Simulation summary

At the r²SCAN+rVV10 level, ZnEt2 adsorbed on bare monoclinic WO3(001) (coverage 0.92 per nm², reacted: split into ZnC2H5 (on O) and C2H5 (on O), 1 Zn-C bond opened) (remark: not checked against measurements; electrons probably enter the slab's conduction band, so it's sensitive to the cell and method; other products may be lower) shows an energy change on reactive adsorption of the gas-phase molecule (negative if exothermic) of -2.07 eV. According to DFT-PBEsol, As grain-boundary diffusion in fcc Rh along the Σ5 (310)[001] symmetric tilt boundary (remark: the same calculation in r2SCAN missed its lab check) has an energy of substitutional As above the most favourable As configuration there of 0.00 eV, a relative energy of the substitutional As–vacancy pair on Rh sites, referenced to the most stable As state there of 1.11 eV and an excess energy of interstitial or interstitialcy As over the most favorable As state there of 0.38 eV. According to harmonic transition-state theory on r²SCAN+rVV10//rev-vdW-DF2, the reaction MoCp(CO)2(NO)* → MoCp(CO)(NO)* + CO* on Mo(321) precovered with 10.8 H per nm² (1.67 nm² cell) (remark: the same calculation in rev-vdW-DF2 missed its lab check on clean surfaces' barriers; may be too fast, as any rise to the separated fragments isn't counted) has a log10 of the unblocked reaction probability per gas-surface encounter at 300 °C (no blocking by the layer) of 0.0. According to r²SCAN+rVV10//rev-vdW-DF2, Si2H6 adsorbed on Si-terminated NbSi2(10-12) precovered with 6.5 Br per nm² (1.53 nm² cell) (remark: the same calculation in rev-vdW-DF2 missed its lab check on clean surfaces; the surface itself rearranges; an adsorbed state may be short-lived) has an Ead (negative = bound) of -0.34 eV. According to harmonic transition-state theory on optB88-vdW//rev-vdW-DF2, the reaction Al(EtCp)(CH3)2* → Al(EtCp)(CH3)* + CH3* on Al/Ru-terminated RuAl(110) (remark: the same calculation in rev-vdW-DF2 missed its lab check on barriers; an adsorbate's ring lies on the surface, and has nearly left its metal) has a log₁₀ of the forward rate constant kf (s⁻¹) at 200 °C of 13.0, a log₁₀ of the forward rate constant kf (s⁻¹) at 300 °C of 13.0, a log₁₀ of the forward rate constant kf (s⁻¹) at 400 °C of 13.0 and a log10 of the reverse rate coefficient in s⁻¹ per surface site at 300 °C, for unit coverages of the reacting species of 11.4. According to binary-encounter-Bethe (BEB) theory on G0W0 levels//ωB97X-D3(BJ), gaseous ZnH(vinyl) (name: hydrido(vinyl)zinc) (remark: not checked against measurements) has an electron kinetic energy at the ionisation cross-section peak (E_peak) of 78 eV. According to DFT-HSE06, a Mg–C defect pair (Mg_Al–C_Al) in α-Al2O3 (lowest-energy configuration for each charge state) (remark: not checked against measurements) has a V_rel (q = 0) of 5.5 Å3, a biaxial strain coefficient of the formation energy, (001) plane, tensile strain positive, charge state q = 0 of -43 meV/%, a strain sensitivity of the defect formation energy under [100] uniaxial tensile stress, signed minimum over orientations (q = 0) of -28 meV/% and a strain sensitivity of the defect formation energy under [100] uniaxial tensile stress, signed maximum over orientations (q = 0) of -8 meV/%. According to HSE06 ΔSCF on r²SCAN+rVV10 geometries, a surface Cl atom (bonded to O of the adsorbate; 0.6 Å above the adsorbate-free surface's top heavy atom) beside reacted O3 (turned into ClO3 (with Cl from the slab, on Si)) on α-cristobalite SiO2(101) with 4.9 Cl per nm² (coverage 0.61 per nm²) (remark: its lab check passed, but had no case like this; other products may be lower; less sure, as electrons probably drifted into a level that the hole pulls down) has a BE(Cl 2p3/2) relative to E_vac of the surface prior to adsorption (single-line experimental calibration) of 205.96 eV. According to r²SCAN+rVV10//rev-vdW-DF2, the reaction Si3H8* → SiH3SiHSiH3* + H* on Ru/Si-terminated CsCl-type RuSi(110) precovered with 12.3 O per nm² (simulation cell of 0.97 nm² in the surface plane) (remark: not checked against measurements; the surface itself rearranges; the layer rearranges into a lower form than its reference; an adsorbed state may be short-lived; it may split as it lands; the layer has a lower arrangement that the search missed; the search may have missed a lower arrangement of the layer; may include a further rebuilding of the surface) has a reaction energy with each species adsorbed separately of -0.67 eV. According to harmonic transition-state theory on r²SCAN+rVV10//rev-vdW-DF2, the reaction Al(Cp)* → Al* + (Cp)* on Al-terminated Ni2Al3(10-11) (remark: the same calculation in rev-vdW-DF2 missed its lab check on barriers) has a log₁₀ of the forward rate constant kf (s⁻¹) at 200 °C of 9.4, a log₁₀ of the forward rate constant kf (s⁻¹) at 300 °C of 9.9, a log₁₀ of the forward rate constant kf (s⁻¹) at 400 °C of 10.2, a log10 of the reverse rate coefficient in s⁻¹ per surface site at 300 °C, for unit coverages of the reacting species of 4.4 and a log10 of the reactive sticking coefficient at 300 °C of 0.0. According to r²SCAN+rVV10, polar orthorhombic HfO2 (Pca2₁) with N on 3.12% of anion sites, charge-compensated by vacancies on 1.56% of O sites ((111) film, biaxial strain of +2%, Hf32O61N2 cell, uniform switching where the spacer layers take over the polar role and vice versa) (remark: not checked against measurements) has a total energy change on polarization reversal with the dopant configuration frozen of 24.7 meV per formula unit, a spontaneous polarization Ps (half the switched charge along c) of 45.8 μC/cm2 and an out-of-plane Ps of 26.1 μC/cm2. According to DFT-r2SCAN, polar orthorhombic (Pca21) HfO2 with Y on 12.5% of the cation sites and compensating vacancies on 3.12% of the O sites, with the dopants filling adjacent cation planes in turn, normal to the polar phase's b axis (stress-free, Hf28Y4O62 cell, uniform polarization reversal with the polar and spacer layers swapping roles) (remark: not checked against measurements) has an energy barrier to polarisation reversal, ΔEb of 57.7 meV per formula unit, a total energy change on polarization reversal with the dopant configuration frozen of 32.6 meV per formula unit and a spontaneous polarization Ps (half the switched charge along c) of 40.6 μC/cm2. At the LAK on r²SCAN geometries level, an O atom (bonded to 1 Ga and 3 Zn; 3.90 Å from the defect) at an O vacancy with one H 3.0 Å away (charge -1; as H on metal; the missing O was bonded to 1 In and 2 Zn; the metals nearest to the vacant site are In at 1.5 Å, Zn at 1.7 Å, Zn at 2.6 Å, Ga at 3.1 Å and Zn at 3.1 Å) in amorphous In-Ga-Zn-O (In:Ga:Zn = 1:1:4) (remark: such values missed their lab check; a learned potential made the glass; metals trap two of the electrons, and in HSE06 such forms are almost never as stable as charge +1) shows a ¹⁷O C_Q of -2.33 MHz. At the harmonic transition-state theory on RPBE//rev-vdW-DF2 level, the reaction SiH3Cl* → SiH3* + Cl* on Si-terminated C54-TiSi2(111) precovered with 5.9 I per nm² (1.36 nm² cell) (remark: the layer has a lower arrangement that the search missed; the surface itself rearranges; the path may rise further; only an estimate, as no saddle converged) shows a log10 of the unblocked reaction probability per gas-surface encounter at 300 °C (no blocking by the layer) of -17.1. At the DFT-r2SCAN level, an O atom (bonded to 1 In and 2 Ga; 3.93 Å from the defect) at interstitial H (charge -1; as H on metal; nearest metals Ga at 1.6 Å, Ga at 2.3 Å, Ga at 2.5 Å, Ga at 2.7 Å and Ga at 3.0 Å) in amorphous In-Ga-Zn oxide (In:Ga:Zn = 2:3:1) (remark: such values missed their lab check; a learned potential made the glass; usually not the lowest form at this charge) shows a ¹⁷O C_Q of 4.80 MHz and an electric field gradient asymmetry parameter of 0.75. At the LAK on r²SCAN geometries level, a Ga atom (bonded to 4 O at 1.82 to 1.88 Å) in indium gallium oxide (amorphous, 1 In per 2 Ga) (defect-free, melt-quenched sample 3) (remark: such values missed their lab check; a learned potential made the glass) shows a gallium-71 quadrupolar coupling C_Q of -18.1 MHz. According to r²SCAN ΔSCF, a Zr–S defect pair (Zr_Hf–S_O) in monoclinic HfO2 in P21/c (charge 0, on the O site with 3 Hf at 2.04 to 2.14 Å, atom: Zr with 6 O at 2.04 to 2.28 Å and 1 S at 2.55 Å, part of the defect) (remark: such values missed their lab check, which had only other elements) has a Zr 3d core-level binding energy shift relative to substitutional Zr on the Hf site in charge state 0 of -0.15 eV, a Zr 3d initial-state CLS vs. Zr_Hf (q = 0) of 0.04 eV and a core-hole screening contribution to the Zr 3d binding-energy shift with respect to substitutional Zr_Hf with charge 0 of -0.19 eV. At the DFT-r2SCAN level, an O atom (bonded to 4 In; 3.92 Å from the defect) at an O vacancy holding one H (charge -1; as H on metal; the missing O was bonded to 4 In; nearest metals In at 1.9 Å, In at 2.2 Å, In at 2.4 Å, In at 2.4 Å and In at 3.4 Å) in amorphous In2O3 (a-In2O3) (remark: such values missed their lab check; a learned potential made the glass; it may ionize in a larger cell; metals trap two of the electrons, and in HSE06 such forms are almost never as stable as charge +1; includes a lasting rearrangement of the glass; the sign means little, as η is near 1) shows a ¹⁷O C_Q of 2.70 MHz and an electric field gradient asymmetry parameter of 0.99. At the r²SCAN ΔSCF on r²SCAN+rVV10 geometries level, a surface Zn atom (bonded to 3 O, and to O of the adsorbate; 0.8 Å below the adsorbate-free surface's top heavy atom) beside the adsorbed product of the step O-Sn(OMe)3* + H2O → O-Sn(OH)(OMe)2* + MeOH (earlier: Sn(OMe)4 monomer binds at O-H and loses OMe as MeOH) on amorphous InGaZnO4 with 6.9 OH per nm² (coverage 0.86 per nm²) (remark: its lab check passed, but had no case like this; one small patch, and a learned potential made the glass; the surface is metastable, as it has a lower form; its calibration, in a metal, may not carry over; the product may have lower forms) shows a BE(Zn 2p3/2) relative to E_vac of the surface prior to adsorption (single-line experimental calibration) of 1026.40 eV. According to DFT-r2SCAN, vacancy-assisted Os migration in TaN in P-6m2 (Ta-site substitutional–vacancy pair, vacancy also on the Ta site) (remark: not checked against measurements) has a solute–vacancy binding enthalpy at 0 K (positive when the pair is bound) of 1.75 eV. At the r²SCAN-D4//ωB97X-D3(BJ) level, the encounter complex for gas-phase conversion of WH(O)F3 and BH3 into WH2(O)F2 and BH2F by ligand exchange (multiplicity = 1) (remark: not checked against measurements) shows a H_rel (298 K, separated reactants as zero) of -119.7 kJ mol⁻¹. According to LAK on r²SCAN geometries, GaAs (F-43m) with Zr on 6.25% of the Ga sites (1.4×10²¹ cm⁻³) (periodic array of neutral dopants, at the undoped r2SCAN lattice, no spin-orbit coupling) (remark: not checked against measurements) has an rms electron–impurity matrix element times supercell volume at momentum transfer 1.11 Å⁻¹, 0.41 eV from the band edge of 68 eV Å³. According to HSE06 ΔSCF on r²SCAN+rVV10 geometries, a C atom (in C2H3O2, which has no bond to the surface; bonded to 3 H and C) of reacted acetic acid (split into C2H3O2 (with no bond to the surface) and H (on N)) on NH2/NH3-terminated GaN(0001) (3:1, one adsorbate on each top Ga atom) (surface concentration Γ = 0.95 nm⁻²) (remark: its lab check passed, but had no case like this; the slab has an unscreened polarization field; the slab's own field lowers the top's lines by roughly 0.2 eV against the substrate's; other products may be lower) has a BE(C 1s) relative to E_vac of the surface prior to adsorption (single-line experimental calibration) of 288.91 eV. At the DFT-HSE06 level, an interstitial Pt atom in Zn7MgSe8 in F-43m (ordered phase of the alloy) (remark: a lower state may be missing; spin-orbit coupling matters here, and is left out; less sure for a partly filled d or f shell; the host's gap may be too narrow; this method missed its lab check) shows a (1+/0) thermodynamic transition level above the valence band edge of 0.66 eV and a (1+/0) thermodynamic transition level below the conduction band edge of 1.84 eV. At the HSE06-D3(BJ)//r²SCAN+rVV10 level, the etch step CH3Cl(g) → CH3 (on 1 Ge) + Cl (on 1 Ge) (CH3Cl breaking its C-Cl bond) on bare Ge(111), with adatoms and rest atoms (2×2) (periodic slab with a lateral area of 1.66 nm²) (remark: not checked against measurements) shows a binding energy of the reactant to the surface (negative if bound) of -0.41 eV and a relative energy of the product (separated reactants = 0) of -2.12 eV. At the LAK on r²SCAN geometries level, Zn2SnO4 (P4122) with Cl on 6.25% of the O sites (3.1×10²¹ cm⁻³) (periodic array of neutral dopants, site beside 3 Zn and 1 Sn, at the undoped r2SCAN lattice, no spin-orbit coupling) (remark: not checked against measurements) shows an EF − EC (rigid-band approximation, undoped host at the same electron concentration) of 1.902 eV and a rigid-band density of states at the Fermi level of the undoped host at the same electron concentration of 3.5e+21 per eV per cm³. According to DFT-r2SCAN, an interstitial P atom in RuO2 in P42/mnm (energetically preferred site: P bonded to 3 O, host Ru pushed off lattice sites, P from PH3, H2 released) (remark: not checked against measurements; run without spin, though r2SCAN would give the crystal moments) has an energy of solution ΔE_sol (ZPE not included) of -0.13 eV and a solution energy E_sol including zero-point energy of -0.25 eV. At the DFT-r2SCAN level, TaC in Fm-3m (in tension along [111], other stresses relaxed) (remark: past the first instability in r2SCAN) shows a true stress at 27.5% tensile strain of 87.9 GPa, a true stress at 30% tensile strain of 89.1 GPa, a true stress at 32.5% tensile strain of 88.9 GPa, a true stress at 35% tensile strain of 88.1 GPa, a true stress at 37.5% tensile strain of 87.4 GPa and a true stress at 40% tensile strain of 85.2 GPa. According to r²SCAN with semicore states, an O atom (bonded to 2 In and 1 Ga at 1.85 to 2.24 Å) in amorphous In-Ga-Zn-O (In:Ga:Zn = 3:2:1) (defect-free, melt-quenched sample 4) (remark: such values missed their lab check; a learned potential made the glass) has a ¹⁷O C_Q of 5.06 MHz. At the RPBE ΔSCF on r²SCAN+rVV10 geometries level, an O atom (in CO; bonded to C) of the adsorbed product of the step CCTBA → CO* + C11H10Co2O5* (CCTBA dissociates at its Co-C bond) on adsorbate-free Ir(111) (surface concentration Γ = 0.98 nm⁻²) (remark: not checked against measurements; the product may have lower forms) shows a ΔEB(O 1s) + Φ(adsorbate-free surface), relative to gaseous Co2(CO)6(HC≡CtBu), O bonded to C of -3.90 eV. According to PBEsol ΔSCF on r²SCAN+rVV10 geometries, a C atom (in C12H9Co2O6; bonded to O and Co, and to N of the surface; one of 2 alike) of reacted dicobalt hexacarbonyl tert-butylacetylene (split into C12H9Co2O6 (on N and Si) and H (on N)) on bare (0001)-oriented β-Si3N4 surface (surface concentration Γ = 0.67 nm⁻²) (remark: its lab check passed, but had no case like this; the surface is metastable, as it has a lower form; other products may be lower; less sure, as electrons probably drifted into a level that the hole pulls down) has a BE(C 1s) relative to E_vac of the surface prior to adsorption (single-line experimental calibration) of 292.36 eV. At the r²SCAN + T-matrix and Boltzmann transport level, a Fe dopant on a C site in 4H-SiC in P63mc (4H, k-site C, charge state +1, 1 unpaired spin, Fe displaced off the site, resembling an interstitial next to a vacancy, free-carrier scattering excluded, 1e20 cm^-3) (remark: this method missed its lab check on dopants that give free carriers; the defect's scattering is probably a little low; leaves out scattering by the defect's spin or reorientation) shows an average rate of phonon scattering by defects at 2 THz of 0.83 ns⁻¹, an average rate of phonon scattering by defects at 3 THz of 9.0 ns⁻¹, an average rate of phonon scattering by defects at 4 THz of 250 ns⁻¹, an average rate of phonon scattering by defects at 6 THz of 200 ns⁻¹, an average rate of phonon scattering by defects at 8 THz of 170 ns⁻¹ and an average rate of phonon scattering by defects at 12 THz of 150 ns⁻¹.